{"formula": "Pb2B2SiO7", "sg": "P-421m", "xc": "DFT-HSE06", "calculated min. direct gap [eV]": 4.519}
{"formula": "orthorhombic silver(I) dicyanamide", "sg": "Pnma, no. 62", "case": "pressure: 6 GPa", "xc": "M06-HF", "calculated min. direct gap [eV]": 10.57}
{"formula": "rhombohedral indium gallium arsenide (InGa₆As₇)", "sg": "R3m, no. 160", "xc": "DFT-HSE06", "calculated min. direct gap [eV]": 0.960}
{"formula": "monoclinic auric chloride", "sg": "P2₁/c, no. 14", "case": "pressure: 8 GPa", "xc": "GW (G₀W₀@r2SCAN)", "calculated min. direct gap [eV]": 2.391}